Computed values

K2P3 [Fmmm] was studied in r2SCAN+rVV10 with independent particles and HSE06's gap, where absorption reaches 1 per μm, where its photon energy at which the absorption coefficient reaches 1 μm⁻¹ equals 1.69 eV.

ordered Hg0.5Cd0.5S [Ibam] (gap: HSE06, wavelength: 589, thickness: 500) was studied in r2SCAN+rVV10 with independent particles and HSE06's gap, where absorption reaches 1 per μm (remark: by direct transitions alone, 0.29 eV above the indirect gap), where its photon energy at which the absorption coefficient reaches 1 μm⁻¹ equals 3.14 eV.

niobium(IV) oxychloride [Pmn21] was studied in r2SCAN+rVV10 with independent particles and HSE06's gap, where absorption reaches 1 per μm (remark: by direct transitions alone, 0.21 eV above the indirect gap), where its photon energy at which the absorption coefficient reaches 1 μm⁻¹ equals 2.05 eV.

Within r2SCAN+rVV10 with independent particles and HSE06's gap, where absorption reaches 1 per μm, Ra3B2Se6 [R-3c] (remark: by direct transitions alone, 0.19 eV above the indirect gap) is found to have a photon energy at which the absorption coefficient reaches 1 μm⁻¹ of 3.51 eV.

Within r2SCAN with independent particles and HSE06's gap, where absorption reaches 1 per μm, NbK4Se4F [P-43m] (remark: by direct transitions alone, 0.13 eV above the indirect gap) is found to have a photon energy at which the absorption coefficient reaches 1 μm⁻¹ of 3.17 eV.

Na3Ag3Sb2 [R-3m] (gap: HSE06, wavelength: 589, thickness: 500) was studied in PBE with independent particles and HSE06's gap, where absorption reaches 1 per μm (remark: by direct transitions alone, 0.30 eV above the indirect gap), where its photon energy at which the absorption coefficient reaches 1 μm⁻¹ equals 1.04 eV.

Within r2SCAN+rVV10 with independent particles and HSE06's gap, where absorption reaches 1 per μm, PbSnO4H4 [C2] (gap: HSE06, wavelength: 589, thickness: 500) is found to have a photon energy at which the absorption coefficient reaches 1 μm⁻¹ of 3.96 eV.

ZnLuCCl [P-3m1] was studied in r2SCAN+D4 with independent particles and r2SCAN+D4's gap, where absorption reaches 1 per μm (remark: by direct transitions alone, 0.42 eV above the indirect gap), where its photon energy at which the absorption coefficient reaches 1 μm⁻¹ equals 2.57 eV.

Within r2SCAN with independent particles and HSE06's gap, where absorption reaches 1 per μm, scandium oxysulphide [P63/mmc] (gap: HSE06, wavelength: 589, thickness: 500) (remark: by direct transitions alone, 0.63 eV above the indirect gap) is found to have a photon energy at which the absorption coefficient reaches 1 μm⁻¹ of 3.81 eV.

Within r2SCAN+rVV10 with independent particles and HSE06's gap, where absorption reaches 1 per μm, Sb2As2Se5I2 [C2] (gap: HSE06, wavelength: 589, thickness: 500) (remark: by direct transitions alone, 0.22 eV above the indirect gap) is found to have a photon energy at which the absorption coefficient reaches 1 μm⁻¹ of 1.87 eV.

ScCuBaSeS2 [Cmcm] was studied in r2SCAN with independent particles and HSE06's gap, where absorption reaches 1 per μm (remark: by direct transitions alone, 0.76 eV above the indirect gap), where its photon energy at which the absorption coefficient reaches 1 μm⁻¹ equals 2.37 eV.

AgNbMoO6 (silver niobium molybdenum oxide) [Cm] was studied in r2SCAN with independent particles and HSE06's gap, where absorption reaches 1 per μm (remark: by direct transitions alone, 0.16 eV above the indirect gap), where its photon energy at which the absorption coefficient reaches 1 μm⁻¹ equals 2.48 eV.

Cs2ScGaBr6 (cesium scandium gallium bromide) [Fm-3m] was studied in r2SCAN+rVV10 with independent particles and HSE06's gap, where absorption reaches 1 per μm, where its photon energy at which the absorption coefficient reaches 1 μm⁻¹ equals 3.47 eV.

Cs2SeI6 [Fm-3m] was studied in r2SCAN+rVV10 with independent particles and r2SCAN+rVV10's gap, where absorption reaches 1 per μm (remark: by direct transitions alone, 0.35 eV above the indirect gap), where its photon energy at which the absorption coefficient reaches 1 μm⁻¹ equals 1.20 eV.

Within r2SCAN with independent particles and HSE06's gap, where absorption reaches 1 per μm, KReO4 [I41/a] (gap: HSE06, wavelength: 589, thickness: 500) is found to have a photon energy at which the absorption coefficient reaches 1 μm⁻¹ of 5.84 eV.

Within r2SCAN+rVV10 with independent particles and HSE06's gap, where absorption reaches 1 per μm, CuI7 (copper iodide) [P1] (gap: HSE06, wavelength: 589, thickness: 500) (remark: by direct transitions alone, 0.37 eV above the indirect gap) is found to have a photon energy at which the absorption coefficient reaches 1 μm⁻¹ of 1.61 eV.

SnF2 [P4/nmm] was studied in r2SCAN with independent particles and HSE06's gap, where absorption reaches 1 per μm (remark: by direct transitions alone, 0.85 eV above the indirect gap), where its photon energy at which the absorption coefficient reaches 1 μm⁻¹ equals 4.46 eV.

AlCaSiH [P-3m1] was studied in an independent-particle absorption spectrum (r2SCAN+D3, shifted to HSE06's gap) (remark: by direct transitions alone, 0.47 eV above the indirect gap), where its photon energy at which the absorption coefficient reaches 1 μm⁻¹ equals 1.13 eV.

MgZn3S4 [P-43m] was studied in r2SCAN with independent particles and HSE06's gap, where absorption reaches 1 per μm, where its photon energy at which the absorption coefficient reaches 1 μm⁻¹ equals 3.60 eV.

Within r2SCAN with independent particles and HSE06's gap, where absorption reaches 1 per μm, TiSnO4 (titanium tin oxide) [P2/c] (gap: HSE06, wavelength: 589, thickness: 500) (remark: by direct transitions alone, 0.29 eV above the indirect gap) is found to have a photon energy at which the absorption coefficient reaches 1 μm⁻¹ of 4.65 eV.

Within an independent-particle absorption spectrum (r2SCAN, shifted to HSE06's gap), potassium hexabromoselenate(IV) [Fm-3m] (remark: by direct transitions alone, 0.24 eV above the indirect gap) is found to have a photon energy at which the absorption coefficient reaches 1 μm⁻¹ of 2.70 eV.

BeCs2GeSe4 [Fddd] (gap: HSE06, wavelength: 345, thickness: 500) was studied in r2SCAN+rVV10 with independent particles and HSE06's gap, where absorption reaches 1 per μm (remark: by direct transitions alone, 0.32 eV above the indirect gap), where its photon energy at which the absorption coefficient reaches 1 μm⁻¹ equals 3.21 eV.

Within r2SCAN+rVV10 with independent particles and r2SCAN+rVV10's gap, where absorption reaches 1 per μm, In2LiPS2 [P-4m2] is found to have a photon energy at which the absorption coefficient reaches 1 μm⁻¹ of 1.63 eV.

Within r2SCAN+rVV10 with independent particles and HSE06's gap, where absorption reaches 1 per μm, ThTiBr8 (thorium titanium bromide) [Cm] (remark: by direct transitions alone, 0.26 eV above the indirect gap) is found to have a photon energy at which the absorption coefficient reaches 1 μm⁻¹ of 3.33 eV.